r2SCAN+rVV10 with HSE06 band edges predicts that the monolayer arsenene/ZrSiSe interface (remark: this method failed a lab check: a barrier's change between two contacts, against spectra) has an n-type barrier height of 1.36 eV and a p-type barrier height of 0.746 eV.

r2SCAN+rVV10 with HSE06 band edges predicts that MnPt(110) [P4/mmm] deposited on CdZnTe2(100) [P-4m2] [zincblende (110)] (remark: this method failed a lab check: a barrier's change between two metals on one substrate) has an n-type barrier height of 0.286 eV and a p-type barrier height of 1.24 eV.

r2SCAN+rVV10 with HSE06 band edges predicts that SrMg(100) [Pm-3m] deposited on YF3(010) [Pnma] (remark: this method failed a lab check: a barrier's change between two metals on one substrate) has an n-type barrier height of 1.90 eV and a p-type barrier height of 8.42 eV.

r2SCAN+rVV10 with HSE06 band edges predicts that Sb2Te(0001) [P-3m1] deposited on La2Zr2O7(110) [Fd-3m] (remark: this method failed a lab check: a barrier's change between two metals on one substrate) has an n-type barrier height of 3.19 eV and a p-type barrier height of 2.35 eV.

r2SCAN+rVV10 with HSE06 band edges predicts that CoAl(110) [Pm-3m] deposited on CdS(11-20) [P63mc] (remark: this method failed a lab check: a barrier's change between two metals on one substrate) has an n-type barrier height of -0.123 eV and a p-type barrier height of 2.31 eV.

r2SCAN+rVV10 with HSE06 band edges gives Ta2Se(001) [P4/nmm] deposited on Ag2O(100) [Pn-3m] (remark: this method failed a lab check: a barrier's change between two metals on one substrate) an n-type barrier height of 0.165 eV and a p-type barrier height of 0.866 eV.

r2SCAN+rVV10 with HSE06 band edges predicts that HfMo2(111) [Fd-3m] deposited on BaAu2O4(110) [I41/a] (remark: this method failed a lab check: a barrier's change between two metals on one substrate) has an n-type barrier height of 1.19 eV and a p-type barrier height of 1.82 eV.

r2SCAN+rVV10 with HSE06 band edges gives P63/mmc Re(10-11) on Cm AlGa3N4(010) [wurtzite (11-20)] (remark: this method failed a lab check: a barrier's change between two metals on one substrate) an n-type barrier height of 1.38 eV and a p-type barrier height of 2.35 eV. Experimentally, Re on Al0.25Ga0.75N has a Schottky barrier for electrons of 1.68 eV (film, strained layer on GaN with 2DEG).

r2SCAN+rVV10 with HSE06 band edges predicts that P21/c MoO2(100) on P21/m ZrSe3(001), fit 2 (remark: this method failed a lab check: a barrier's change between two metals on one substrate) has an n-type barrier height of 0.226 eV and a p-type barrier height of 0.721 eV.

r2SCAN with HSE06 band edges gives HfC in contact with Si(100) (remark: this method failed a lab check: a barrier's change between two nitrides or other such compounds on Si or Ge) an n-type barrier height of 0.363 eV and a p-type barrier height of 0.756 eV.

r2SCAN+rVV10 with HSE06 band edges predicts that DyH2(111) [Fm-3m] deposited on HfO2(101) [P42/nmc] (remark: this method failed a lab check: a barrier's change between two metals on one substrate; 4f levels left out) has an n-type barrier height of 1.51 eV and a p-type barrier height of 4.80 eV.

r2SCAN+rVV10 with HSE06 band edges predicts that Cu2GeTe3(101) [Imm2] deposited on GdVO4(100) [I41/amd] (remark: this method failed a lab check: a barrier's change between two metals on one substrate; 4f levels left out) has an n-type barrier height of 0.567 eV and a p-type barrier height of 3.89 eV.